compound	system	method	remark	result
aqueous species MoO2(C4H3O6)(OH)(H2O)²⁻	distorted octahedral, singlet, ligand bound by 1 alcohol O and 1 carboxyl O, protonated at alcohol O; ligand, in any protonation state: L-tartrate	ωB97M-V/SMD//B3LYP-D4 with no outer waters	-	Wiberg bond order from Mo to the ligand's alcohol O 0.71; Wiberg bond order from Mo to the ligand's carboxyl O 0.30; Wiberg bond order from Mo to oxo 1.66; Wiberg bond order from Mo to hydroxide 0.73; Wiberg bond order from Mo to water 0.14
β-silicon nitride	Rh_i, total magnetization (μB): 1 for q = -2, 0 for q = -3	HISS	one charge is never the lowest (negative U); the same atoms are lower as another defect; this method missed its lab check	transition level above valence band (-2/-3) 5.04 eV; transition level below conduction band (-2/-3) 1.58 eV